crystal  system  theory  remark  result
HF-mediated In–N bond scission in the InN model cluster In(OH)F(H2O)-NHIn(OH)2(H2O) in water  3 further explicit waters, etchant at 1 mol/L, a path on which the metal first binds the new group  ωB97M-V/C-PCM//B3LYP-D4  this method missed its lab check; the change with temperature is unreliable; the metal has fewer neighbors than in many solids, so may react far more easily than its film; the metal may hold too few waters; ωB97M-V's barriers on metals are below measured ones; forms with a further bridge, which can be much lower, were left out  log₁₀(k_TST/s⁻¹) per bond (80 °C, [etchant] = 1 M) 4.5
oxidative reaction of the HO2⁻ ion with the Ge–Ge linkage of Ge(OH)3–GeH3 (a molecular model of germanium) in aqueous medium  3 further explicit waters, etchant at 1 mol/L, multistep oxidation  r²SCAN-D4/SMD//B3LYP-D4  this method missed its lab check; the change with temperature is unreliable; ωB97M-V's barriers for Ge and SiGe are far above those from measured etch rates  log₁₀(k_TST/s⁻¹) per bond (80 °C, [etchant] = 1 M) 7.9
cleavage of the Ge–O bond by H2O2 (O–O bond retained) in water for the GeCl3-OGeH3 cluster model of GeO2  3 further explicit waters, etchant at 1 mol/L, associative path  ωB97M-V/C-PCM//B3LYP-D4  this method missed its lab check; the change with temperature is unreliable  log₁₀(k_TST/s⁻¹) per bond (80 °C, [etchant] = 1 M) 2.2
wet-etch reaction in which aqueous HF2⁻ cleaves the P-O bond of PO(OH)2-OSi(OH)3 (a molecular model of phosphosilicate glass)  3 further explicit waters, etchant at 1 mol/L, associative path  LC-ωPBE-D3(BJ)/SMD//B3LYP-D4  this method missed its lab check; the change with temperature is unreliable  log₁₀(k_TST/s⁻¹) per bond (80 °C, [etchant] = 1 M) -3.4
In–As bond cleavage in InCl2(H2O)-AsH2 (a cluster model of InAs) by OH⁻ in aqueous solution  3 further explicit waters, etchant at 1 mol/L, hydrolysis  LC-ωPBE-D3(BJ)/SMD//B3LYP-D4  this method missed its lab check; the change with temperature is unreliable; the metal has fewer neighbors than in many solids, so may react far more easily than its film; the metal may hold too few waters; ωB97M-V's barriers on metals are below measured ones  log₁₀(k_TST/s⁻¹) per bond (80 °C, [etchant] = 1 M) -2.5
the aqueous cleavage of the Sc-O bond of ScF2(H2O)-OSc(OH)2(H2O) (a cluster model of Sc2O3) by acid hydrolysis with H3O⁺  3 further explicit waters, etchant at 1 mol/L, hydrolysis  ωB97M-V/C-PCM//B3LYP-D4  this method missed its lab check; the change with temperature is unreliable; the metal has fewer neighbors than in many solids, so may react far more easily than its film; the metal may hold too few waters; ωB97M-V's barriers on metals are below measured ones; forms with a further bridge, which can be much lower, were left out  log₁₀(k_TST/s⁻¹) per bond (80 °C, [etchant] = 1 M) 2.4; log₁₀(k_TST/s⁻¹) per bond (160 °C, [etchant] = 1 M) 4.0
solution-phase oxidation by HO2⁻ of the Si–Ge linkage in SiH2(OH)–Ge(GeH3)3 (a cluster mimicking SiGe, with water as solvent)  3 further explicit waters, etchant at 1 mol/L, multistep oxidation  LC-ωPBE-D3(BJ)/SMD//B3LYP-D4  this method missed its lab check; the change with temperature is unreliable; ωB97M-V's barriers for Ge and SiGe are far above those from measured etch rates  log₁₀(k_TST/s⁻¹) per bond (80 °C, [etchant] = 1 M) 5.0
aqueous cleavage of the Si-H bond of SiH-H on an edge of a ten-atom cage cut from silicon and capped with H, as on a (100) face (a cluster model of silicon) by HF2⁻  3 further explicit waters, etchant at 1 mol/L, associative path  ωB97M-V/C-PCM//B3LYP-D4  this method missed its lab check; the change with temperature is unreliable; a structure keeps a stray imaginary mode; the vibrations don't confirm a saddle; B3LYP-D4 and ωB97M-V disagree, so the saddle may be misplaced  log₁₀(k_TST/s⁻¹) per bond (80 °C, [etchant] = 1 M) -3.7